Crystal; Space group; Functional; Number of electrons in occupied 6s states per Bi atom; Centroid of the occupied Bi 6s PDOS (EF = 0) [eV]; Number of electrons in occupied 6p states per Bi atom; Centroid of the occupied Bi 6p PDOS (EF = 0) [eV]
Ba2RhPd3Bi4; P-4m2, #115; r2SCAN+rVV10; 1.8; -11.22; 3.6; -3.02